KSnFI2 [P21/m] (+1.5% biaxial strain parallel to (001)) was studied in G0W0+BSE, where its real part of the complex refractive index at 589 nm with excitonic effects equals 2.377. Within HSE06+BSE, Mg3ZnO4 [Pmmm] (uniaxially strained by -2% along [010]) is found to have a real part of the complex refractive index at 589 nm with excitonic effects of 1.908.